Simulation summary

| Compound | Space group | Functional | Site-resolved spin magnetic moment of Yb [Bohr magnetons] |
|---|---|---|---|
| KYbSiS4 | #4 | HSE06 hybrid DFT | 0.96 |
| zircon-type YbVO4 | - | RPBE | 0.79 |